{"compound": "amorphous HfO2 surface bearing 6.7 OH groups per nm²", "system": "reaction [C4H9S]* + Hf(MeCp)2Me2 → Me* + [C4H9S]Hf(MeCp)2Me (Hf(MeCp)2Me2 = dimethylbis(methylcyclopentadienyl)hafnium) at a full inhibitor layer of butanethiol (bound by BuSH + OH* → C4H9S* + H2O; 3.3 per nm²), 1.19 nm² of surface per supercell", "method": "HSE06-D3(BJ)//r²SCAN+rVV10", "remark": "not checked against measurements; an unconfirmed saddle; one patch of a glass that a learned potential made", "ETS relative to the separated reactants [eV]": 0.56, "activation barrier relative to the adsorbed state [eV]": 1.41}
{"compound": "β-Si3N4(0001) (F: 6.0 nm⁻², NH: 6.0 nm⁻²)", "system": "etch step (*N)2SiF2 + HF(g) → (*N)SiF3 + *NH (HF breaking the Si-N back bond; once the site has reacted with 1 HF; the site also has a dative bond to *NH2), simulation box with 1.50 nm² in-plane area", "method": "HSE06-D3(BJ)//r²SCAN+rVV10", "remark": "r2SCAN+rVV10 missed its lab check on barriers", "TS energy relative to isolated reactants [eV]": 0.73}
{"compound": "α-cristobalite SiO2(101) with 4.9 single silanols per nm²", "system": "reaction O-Hf(C5H5)(NMe2)2* + O3 → O-Hf(C5H5)(NMe2)(NMeCH2-OOOH)* (oxidant's insertion; following O-H* + HfCp(NMe2)3 → O-Hf(C5H5)(NMe2)2* + HNMe2; the grafted Hf is bonded to one O of the surface), 1.63 nm² cell", "method": "r²SCAN+rVV10", "remark": "not checked against measurements; a barrierless path may exist; a higher saddle may lie on the way; a lower path may exist; one determinant describes ozone poorly", "ETS relative to separated reactants [eV]": -0.72, "Ea,rev [eV]": 2.00}
{"compound": "amorphous Al2O3 with 7.2 OH per nm²", "system": "reaction O-[C6H15Si]* + MoCl5 → O-MoCl4* + [C6H15Si]Cl at a full inhibitor layer of butyl(dimethylamino)dimethylsilane (bound by SiMe2(nBu)(NMe2) + H* → SiC6H15* + C2H7N; 2.7 per nm²), less one molecule per cell,, 1.11 nm² cell", "method": "optB88-vdW//r²SCAN+rVV10", "remark": "not checked against measurements; from a constrained structure, not a true saddle; one patch of a glass that a learned potential made; the reference layer relaxed to a lower form; the slab has a lower form; the true top may be higher", "ETS relative to the separated reactants [eV]": 0.72, "activation barrier relative to the adsorbed state [eV]": 2.00}
{"compound": "clean (0001) facet of Ru", "system": "reaction [C2H3O2]* + HfCl4 → Cl* + [C2H3O2]HfCl3* at a full inhibitor layer of acetic acid (bound by AcOH → C2H3O2* + ½ H2; 7.6 per nm²), less one molecule per cell,, 1.57 nm² of surface per supercell", "method": "rev-vdW-DF2//r²SCAN+rVV10", "remark": "not checked against measurements; a higher saddle may lie on the way", "ETS relative to the separated reactants [eV]": -0.28, "activation barrier relative to the adsorbed state [eV]": 0.54}
{"compound": "bare Cu(111)", "system": "reaction HfCp(NMe2)3 → Hf(C5H5)(NMe2)2* + NMe2* (HfCp(NMe2)3 = (cyclopentadienyl)tris(dimethylamido)hafnium) at a full inhibitor layer of HCOOH (bound by HCOOH → CHO2* + ½ H2; 6.7 per nm²), less one molecule per cell,, 1.48 nm² cell", "method": "rev-vdW-DF2//r²SCAN+rVV10", "remark": "not checked against measurements; the inhibitors move aside, over an unknown barrier", "ETS relative to the separated reactants [eV]": -0.41, "activation barrier relative to the adsorbed state [eV]": 0.39, "inhibitor-induced shift in transition-state energy (inhibited minus uninhibited surface, each at its best site) [eV]": -0.22, "ΔE, separated reactants → adsorbed products [eV]": -1.45}
{"compound": "clean (110) facet of Mo", "system": "reaction C3H10NSi* + H2 → C3H11NSi + H* at a full inhibitor layer of hexamethyldisilazane (bound by SiMe3(NHSiMe3) → SiC3H10N* + SiC3H9*; 1.3 per nm²), 1.54 nm² of surface per supercell", "method": "optB88-vdW//r²SCAN+rVV10", "remark": "r2SCAN+rVV10 missed its lab check on layers' densities and losses; a barrierless path may exist; a higher saddle may lie on the way", "ETS relative to the separated reactants [eV]": 0.41, "largest step barrier relative to a minimum on the path [eV]": 1.83}
{"compound": "amorphous Si2N2O", "system": "reaction Si-O + H2 → Si-H + H-O of one molecule with one Si-O bond, lowest found in a search over such bonds", "method": "r²SCAN on r²SCAN+rVV10 geometries", "remark": "barely checked against measurements; a learned potential made the glass; probably about 0.2 eV too low, to judge by coupled cluster on molecules; the attacked bond doesn't fully break", "ETS (vs. free gas + empty glass) [eV]": 1.70}
{"compound": "amorphous SiOCN with 11% H (modelled as Si40O40N18C10H14)", "system": "reaction Si-N + HCl → Si-Cl + H-N of one molecule with one Si-N bond, at one 1.75 Å bond picked for a low product, with the attacked Si bonded to 2 O and 2 N, and the leaving N to 3 Si at angles of 125° and 126° to the bond", "method": "PBE0-D3(BJ) on r²SCAN+rVV10 geometries", "remark": "barely checked against measurements; the glass is a bond-switching model; probably about 0.2 eV too low, to judge by coupled cluster on molecules; the highest of 2 saddles", "ETS (vs. free gas + empty glass) [eV]": 0.35, "reaction barrier measured from the molecule's most stable state beside the bond [eV]": 0.87}
{"compound": "amorphous SiC:H with a hydrogen content of 42 at.% (simulation cell Si40C44H60)", "system": "reaction Si-CH3 + HCl → Si-Cl + CH4 of one molecule with one Si-CH3 bond, arithmetic mean across 3 typical bonds", "method": "PBE0-D3(BJ) on r²SCAN+rVV10 geometries", "remark": "barely checked against measurements; the glass is a bond-switching model; probably about 0.2 eV too low, to judge by coupled cluster on molecules; at some sites a higher saddle may lie on the way", "ETS (vs. free gas + empty glass) [eV]": 1.33, "reaction barrier measured from the molecule's most stable state beside the bond [eV]": 1.24}
{"compound": "hydroxylated m-ZrO2(-111), bridging OH coverage 4.5 nm⁻²", "system": "reaction MoCl5 → MoCl4* + Cl* at a full inhibitor layer of aniline (bound by aniline + OH* → C6H6N* + H2O; 2.3 per nm²), less one molecule per cell,, 1.33 nm² of surface per supercell", "method": "optB88-vdW//r²SCAN+rVV10", "remark": "not checked against measurements", "ETS relative to the separated reactants [eV]": -1.88, "activation barrier relative to the adsorbed state [eV]": 0.51, "inhibitor-induced shift in transition-state energy (inhibited minus uninhibited surface, each at its best site) [eV]": 0.84, "ΔE, separated reactants → adsorbed products [eV]": -2.48}
{"compound": "bare TiN(100) slab", "system": "reaction TiCl4 → TiCl3* + Cl* at a full inhibitor layer of acetylacetone (enol) (bound by Hacac → C5H7O2* + ½ H2; 3.4 per nm²), 1.78 nm² of surface per supercell", "method": "optB88-vdW//r²SCAN+rVV10", "remark": "not checked against measurements", "ETS relative to the separated reactants [eV]": 0.56, "inhibitor-induced shift in transition-state energy (inhibited minus uninhibited surface, each at its best site) [eV]": 3.37, "ΔE, separated reactants → adsorbed products [eV]": -0.17}
{"compound": "amorphous Ta2O5 surface bearing 4.7 OH groups per nm²", "system": "reaction [C4H9O3P]H* + HfCl4 → [C4H9O3P]HfCl3* + HCl at a full inhibitor layer of butylphosphonic acid (bound by BuPO3H2 + OH* → PC4H10O3* + H2O; 4.7 per nm²), less one molecule per cell,, 1.27 nm² of surface per supercell", "method": "r²SCAN+rVV10", "remark": "not checked against measurements; from a constrained structure, not a true saddle; one patch of a glass that a learned potential made; the products lie above the transition state; the reference layer relaxed to a lower form; the slab has a lower form", "ETS relative to the separated reactants [eV]": -1.09}
{"compound": "bare W(110)", "system": "reaction MoF6 → MoF5* + F* at a full inhibitor layer of trimethoxy(propyl)silane (bound by Si(nPr)(OMe)3 → SiC5H13O2* + CH2O* + ½ H2; 2.0 per nm²), less one molecule per cell,, 1.48 nm² cell", "method": "r²SCAN+rVV10", "remark": "not checked against measurements; from a constrained structure, not a true saddle; other bonds change too; the reference layer relaxed to a lower form", "ETS relative to the separated reactants [eV]": -4.06, "activation barrier relative to the adsorbed state [eV]": 0.12, "inhibitor-induced shift in transition-state energy (inhibited minus uninhibited surface, each at its best site) [eV]": -0.82}
{"compound": "amorphous InGaZnO4 surface bearing 6.9 OH groups per nm²", "system": "reaction O-[C3H9Si]* + HfCl4 → O-HfCl3* + [C3H9Si]Cl at a full inhibitor layer of (dimethylamino)trimethylsilane (bound by SiMe3(NMe2) + H* → SiC3H9* + C2H7N; 3.4 per nm²), less one molecule per cell,, 1.16 nm² of surface per supercell", "method": "optB88-vdW//r²SCAN+rVV10", "remark": "not checked against measurements; one patch of a glass that a learned potential made; the slab has a lower form", "ETS relative to the separated reactants [eV]": 0.47, "activation barrier relative to the adsorbed state [eV]": 1.13, "ΔE, separated reactants → adsorbed products [eV]": -1.04}
{"compound": "amorphous MgSiO3 network", "system": "reaction Si-O + NH3 → Si-NH2 + H-O of one molecule with one Si-O bond, attack on Si bonded to 4 O, cleaving one typical 1.63 Å bond to O that bridges 2 Si at 125°", "method": "PBE0-D3(BJ) on r²SCAN+rVV10 geometries", "remark": "barely checked against measurements; a learned potential made the glass; other bonds change too; probably about 0.2 eV too low, to judge by coupled cluster on molecules; the search is unsure in glasses with a metal", "ETS (vs. free gas + empty glass) [eV]": 2.64}
{"compound": "Si52N56H16 model of Si-rich a-SiN:H with 13% hydrogen content", "system": "reaction Si-Si + HF → Si-F + H-Si of one molecule with one Si-Si bond, at one 2.6 Å Si–Si bond selected for a low-lying TS, attacked centre linked to 2 N and 2 Si, leaving centre to 1 N and 3 Si with its back bonds at 109°, 112° and 126° to that bond", "method": "r²SCAN on r²SCAN+rVV10 geometries", "remark": "barely checked against measurements; the glass is a bond-switching model; probably about 0.2 eV too low, to judge by coupled cluster on molecules", "ETS (vs. free gas + empty glass) [eV]": 0.36, "reaction barrier measured from the molecule's most stable state beside the bond [eV]": 0.94}
{"compound": "(0001) surface of wurtzite CoO bearing 5.7 bridging OH groups per square nanometre, representing cobalt native oxide", "system": "reaction [C2H3O2]* + Ru(tmm)(CO)3 → [C2H3O2]Ru(tmm)(CO)2* + CO (Ru(tmm)(CO)3 = tricarbonyl(trimethylenemethane)ruthenium) at a full inhibitor layer of acetic acid (bound by AcOH + OH* → C2H3O2* + H2O; 5.7 per nm²), 1.40 nm² of surface per supercell", "method": "rev-vdW-DF2//r²SCAN+rVV10", "remark": "not checked against measurements; an unconfirmed saddle; this method nearly closes the oxide's gap", "ETS relative to the separated reactants [eV]": 1.83, "activation barrier relative to the adsorbed state [eV]": 2.18}
{"compound": "clean Si0.5Ge0.5(001)-2×1, strained to the lattice of Si (−2.0%)", "system": "reaction AsH3(g) → AsH2* + H* (dissociative adsorption; AsH2 goes to the Ge atom and H to the Si atom) at the two atoms of one dimer (bare Si and bare Ge), 2.36 nm² cell", "method": "rev-vdW-DF2//r²SCAN+rVV10", "remark": "r2SCAN+rVV10 missed its lab check on barriers; a higher saddle may lie on the way; one random arrangement of the alloy", "ETS relative to separated reactants [eV]": 0.20, "Ea,rev [eV]": 2.10}